Computed values

When SrPb2 (Pnma) is calculated with hybrid DFT (HSE06) (remark: without spin-orbit coupling), the theoretical energy band gap is 0.00 eV.
We ran DD-RSH-CAM with spin-orbit coupling on yttrium aluminum fluoride (YAlF₆) (R3̄) and found that its theoretical DD-RSH-CAM minimum direct gap minus fundamental gap is 0.00 eV.
We ran DFT (r2SCAN) on sodium indium tin germanide (NaInSn₃Ge₂) (P2₁2₁2) (temperature: 300) and found that its lattice thermal conductivity κ_L in the c direction at 300 K from the phonon BTE with the r2SCAN functional is 1.39 W/(m·K).
We ran r²SCAN with the coupling to phonons on antifluorite Be2B (Fm-3m) (spin-orbit: if heavy) and found that its Sommerfeld coefficient γ (r2SCAN, SOC-corrected where applicable) is 2.66 mJ/(mol K²).
When intermetallic Zr₄Zn (I4/mmm) is calculated with DFT (r2SCAN), the heat of formation is -0.10 eV per atom.
We ran DFT (r2SCAN) on intermetallic Mn₂Co₄InSn (R3̄m) and found that its magnetization M is 1.34 μB/atom.
When NdB₂C (Pbam) is calculated with DFT (r2SCAN), the atomic volume is 11.8 Å3/atom.
When NdGeTaO6 (P312) is calculated with r²SCANh, of the electrons alone, at long wavelengths, the n_max − n_min is 0.125 and the optical index n is 1.968.
When ordered CdSb₀.₅As₀.₅ (Pca2₁) is calculated with hybrid DFT (HSE06), the theoretical E_g^dir is 0.81 eV.
We ran r²SCAN+rVV10 on Ba₃GeTe₅ (Pnma) and found that its magnetization M is 0.00 μB/atom.
We ran DFT (r2SCAN) on Sc₂B₂C (R3̄m) and found that its shear modulus is 144 GPa and its Young's modulus is 337 GPa.
We ran DFT (r2SCAN) on Sc3SnN (Pm-3m) and found that its B_0 is 116 GPa.